DFT results

Q: What does DFT-PBEsol give for Mg5Pd4Pt in P4/mmm (+1.12% shear strain between [100] and [001])?
A: The energy relative to the unstrained structure is 0.464 meV per atom and the shear stress τ is 0.863 GPa.

Q: What does DFT-r2SCAN give for Pb4GeS2Se3 in R-3m (-0.5% biaxial strain in the (11-20) plane)?
A: The energy relative to the unstrained structure is 0.458 meV per atom and the average in-plane stress (tensile positive) is -0.551 GPa.

Task: estimate the DFT (LDA) result for tetragonal InBi in P4/nmm, tetragonal (ε_biax = +2.4% in the (110) plane, all other strains zero) (remark: doubtful).
Answer: energy relative to the unstrained structure 9.489 meV per atom

Q: What does PET-OMat-S (machine-learned potential) give for trigonal Ge6SiC in P3m1, trigonal (biaxial ε∥ = -3.6%, (0001) plane)?
A: The energy relative to the unstrained structure is 27.63 meV per atom and the average in-plane stress (tensile positive) is -6.280 GPa.

Task: estimate the CHGNet 0.3.0 (machine-learned potential) result for orthorhombic ordered InGaSn0.5Ge0.5Se3 in Amm2, orthorhombic (biaxial ε∥ = +2.25%, (001) plane).
Answer: energy relative to the unstrained structure 5.076 meV per atom and average in-plane stress (tensile positive) 1.282 GPa

Task: estimate the PET-OMat-S (machine-learned potential) result for In3Ga2BSb6 in P3m1 (+2% biaxial strain in the (11-20) plane).
Answer: energy relative to the unstrained structure 6.053 meV per atom and average in-plane stress (tensile positive) 1.523 GPa

Task: estimate the PET-MAD-S 1.6+D3(BJ) (machine-learned potential) result for tetragonal XeF4 in I4/m, tetragonal (+3% [001]/[110] shear strain).
Answer: energy relative to the unstrained structure -0.054 meV per atom and shear stress τ 0.033 GPa

Q: What does DFT-PBEsol give for monoclinic AlNbO4 in C2/m (+1.5% uniaxial strain along [010])?
A: The energy relative to the unstrained structure is 2.219 meV per atom and the longitudinal stress in uniaxial tension (+) or compression (−) is 4.029 GPa.